DFT results

r2SCAN predicts that tetragonal CaOs₄B₄ (P4₂/n) has a bulk modulus of 255 GPa. r2SCAN gives cubic Ni₃Ga₃Si₄ (Im3̄m) a volume of 13.5 Å³ per atom. r2SCAN gives trigonal Sr₆Y₂ZrN₆ (P3̄1m) (spin-orbit: if heavy) a resistivity at 300 K of a square wire 8 nm wide in r2SCAN, with any correction for spin-orbit coupling of 42.6 μΩ cm. r2SCAN gives orthorhombic magnesium silicon arsenide (Pna2₁) a volume of 23.5 Å³ per atom. r2SCAN gives orthorhombic AlSi₄C₄N (Pmc2₁) a density of 3.23 g/cm³, an energy above competing phases of 17 meV/atom and a cohesive energy of 6.30 eV/atom. Eliashberg theory (on r²SCAN's linear response, with PBEsol's spin-orbit correction) gives trigonal Mg₆Sn₂Sb (P3̄m1) (spin-orbit: if heavy) a coherence length without defects in r2SCAN, with any correction for spin-orbit coupling of 4980 nm and a product of λ and the phonons' mean square energy in r2SCAN, with any correction for spin-orbit coupling of 92 meV². Boltzmann equation in r²SCAN predicts that monoclinic Cu₇MgGe₈O₂₄ (P2/m) (temperature: 300) has a mean width of the phonons, as a share of their frequency, in r2SCAN at 300 K of 2.2 % and a share of the lattice thermal conductivity that is tunnelling between modes at 300 K by the Boltzmann equation in r2SCAN of 8.00 %. r2SCAN predicts that ZrTcGe (P4/nmm) has a formation energy of -0.56 eV per atom. PBEsol predicts that hexagonal Hf₃TiB₄N₂ (P6̄m2) has a volume of 10.0 Å³ per atom. r²SCAN+U predicts that Mg3WO6 (R3) has a calculated band gap of 3.89 eV. r²SCANh predicts that CsRbLuGaO4 (I-4) has a formation energy of -2.42 eV per atom. r2SCAN predicts that monoclinic Ta₂Ni₄Ir (C2/m) has a shear modulus of 94 GPa and a Young's modulus of 251 GPa. r2SCAN predicts that monoclinic GeSi₇As₆ (C2/m) has a formation energy of -0.08 eV per atom. r2SCAN predicts that orthorhombic LaMg₂NbN₄ (Pnma) has a formation energy of -1.30 eV per atom. HSE06 predicts that hexagonal sodium peroxide (P6̄2m) has a calculated least direct gap of 4.41 eV. In the lab, Ti3O5 (α) shows a formation enthalpy of -2459.1 kJ/mol (single crystal, 298.15 K). r²SCAN+U predicts that Ti3O5 (Cmcm) has a formation energy of -3.21 eV per atom. r2SCAN gives a trigonal Sc₂VC₂(101̄3) slab (P3̄m1) a surface energy of 1.35 J/m². r²SCAN+rVV10 predicts that orthorhombic HfSn₂S₄ (Pbam) has a bulk modulus of 19 GPa. r²SCAN, from the Fermi surface gives BaTaO3 (Pm-3m) a mean plasma frequency of 4.89 eV. r2SCAN gives orthorhombic PtSnO₄ (Pnma) a density of 8.17 g/cm³, an energy above competing phases of 106 meV/atom and a cohesive energy of 4.52 eV/atom. HSE06 predicts that monoclinic HgGaAlGeP₄ (P2₁) has a volume of 21.3 Å³ per atom. r²SCAN+D4 predicts that delafossite copper gallium oxide has a magnetic moment of 0.00 μB per atom. rev-vdW-DF2 predicts that (NH4)2HfBr6 (Fm-3m) has a magnetic moment of 0.00 μB per atom. strained cells' levels (r²SCAN, without spin-orbit coupling) gives tetragonal Hg₂GeTe₄ (I4̄) (temperature: 600, bands: hse06, carriers: holes, doping: 19) a holes' deformation potential of 2.9 eV.